Simulation summary

NbCuCs2Se4(100) slab (Fddd), 4.3 Å film by GGA-PBEsol => mean distance to the nearest neighbour 2.651 Å, distance between the film's outermost nuclei 3.949 Å, shortest distance between two atoms 2.285 Å
Mn3Ir (P63/mmc), (10-10) surface, 13.3 Å film by GGA-PBEsol (remark: doubtful) => mean distance to the nearest neighbour 2.392 Å, distance between the film's outermost nuclei 11.67 Å, shortest distance between two atoms 2.315 Å
SrCuO2 (Cmcm), (001) surface, 6.0 Å film by GGA-PBE => mean distance to the nearest neighbour 2.048 Å, distance between the film's outermost nuclei 3.994 Å, shortest distance between two atoms 1.859 Å
BeLiP(100) slab (P4/nmm), 9.0 Å film by GGA-PBE => mean distance to the nearest neighbour 2.281 Å, distance between the film's outermost nuclei 7.341 Å, shortest distance between two atoms 2.086 Å
GeSi2N4 (P21/m), (010) surface, 4.4 Å film by GGA-PBEsol => mean distance to the nearest neighbour 1.709 Å, distance between the film's outermost nuclei 3.680 Å, shortest distance between two atoms 1.621 Å
TiS3 (P21/m), 2D sheet, 2 layers by r2SCAN+D3(BJ) => mean distance to the nearest neighbour 2.242 Å, height between the outermost atoms 14.38 Å, mean spacing of the layers 8.718 Å
ordered Zr1.5Ti0.5N(010) slab (Amm2), 7.7 Å film by GGA-PBE => mean distance to the nearest neighbour 2.170 Å, distance between the film's outermost nuclei 6.612 Å, shortest distance between two atoms 2.105 Å
K4IrO4 (I4/m), (100) surface, 7.8 Å film by GGA-PBEsol => mean distance to the nearest neighbour 2.234 Å, distance between the film's outermost nuclei 7.877 Å, shortest distance between two atoms 1.899 Å
TiAs2(010) slab (Pnnm), 16.4 Å film by GGA-PBEsol => mean distance to the nearest neighbour 2.559 Å, distance between the film's outermost nuclei 15.59 Å, shortest distance between two atoms 2.474 Å
MgF2(001) slab (Pa-3), 7.4 Å film by r²SCAN => mean distance to the nearest neighbour 1.933 Å, distance between the film's outermost nuclei 6.386 Å, shortest distance between two atoms 1.881 Å
ordered Sc0.4In0.4Al0.2N(100) slab (C2/m), 13.7 Å film by r²SCAN => mean distance to the nearest neighbour 2.139 Å, distance between the film's outermost nuclei 12.80 Å, shortest distance between two atoms 1.879 Å
ordered GeS0.5Se0.5(010) slab (Cm), 7.7 Å film by GGA-PBEsol => mean distance to the nearest neighbour 2.483 Å, distance between the film's outermost nuclei 5.780 Å, shortest distance between two atoms 2.414 Å
ordered Ta0.5Nb1.5VC3(100) slab (C2/m), 9.2 Å film by GGA-PBEsol => mean distance to the nearest neighbour 2.095 Å, distance between the film's outermost nuclei 7.761 Å, shortest distance between two atoms 1.969 Å
CuNaSe(100) slab (P4/nmm), 4.0 Å film by r²SCAN => mean distance to the nearest neighbour 2.508 Å, distance between the film's outermost nuclei 2.183 Å, shortest distance between two atoms 2.401 Å
ordered AlP0.5As0.5(010) slab (Cm), 9.9 Å film by GGA-PBE => mean distance to the nearest neighbour 2.388 Å, distance between the film's outermost nuclei 8.501 Å, shortest distance between two atoms 2.334 Å
InBNSb(11-20) slab (P3m1), 7.2 Å film by GGA-PBEsol => mean distance to the nearest neighbour 1.819 Å, distance between the film's outermost nuclei 6.045 Å, shortest distance between two atoms 1.365 Å
Nb5TaP6(010) slab (Imm2), 10.0 Å film by GGA-PBE => mean distance to the nearest neighbour 2.480 Å, distance between the film's outermost nuclei 8.454 Å, shortest distance between two atoms 2.398 Å
Na3PSe4(100) slab (P-421c), 14.7 Å film by GGA-PBE => mean distance to the nearest neighbour 2.515 Å, distance between the film's outermost nuclei 13.97 Å, shortest distance between two atoms 2.215 Å
CuCa2O2Br2 (I4/mmm), 2D sheet, 2 layers by PBE+D3(BJ) => mean distance to the nearest neighbour 2.386 Å, height between the outermost atoms 14.57 Å
ordered Ta0.25Nb0.75O2(010) slab (Cmmm), 3.5 Å film by r²SCAN => mean distance to the nearest neighbour 1.964 Å, distance between the film's outermost nuclei 2.531 Å, shortest distance between two atoms 1.946 Å
AlSe (C2/m), 2D sheet, 2 layers by r2SCAN+D3(BJ) => mean distance to the nearest neighbour 2.448 Å, height between the outermost atoms 8.839 Å
LaSi2NbO8(100) slab (I-4m2), 10.3 Å film by GGA-PBEsol => mean distance to the nearest neighbour 1.729 Å, distance between the film's outermost nuclei 9.223 Å, shortest distance between two atoms 1.589 Å
Ru2LaAs2(100) slab (I4/mmm), 4.2 Å film by GGA-PBEsol => mean distance to the nearest neighbour 2.511 Å, distance between the film's outermost nuclei 2.906 Å, shortest distance between two atoms 2.402 Å
GeSb2Se4(11-20) slab (R-3m), 3.8 Å film by GGA-PBEsol => mean distance to the nearest neighbour 2.510 Å, distance between the film's outermost nuclei 2.628 Å, shortest distance between two atoms 2.417 Å